Be<sub>2</sub>CuBS<sub>4</sub> in I-4, tetragonal, temperature: 600, bands: hse06, carriers: holes, doping: 19 | AMSET (r2SCAN's bands fitted to HSE06's, with spin-orbit coupling) | thermoelectric power from AMSET for 10¹⁹ holes/cm³ at 600 K: 437 μV K⁻¹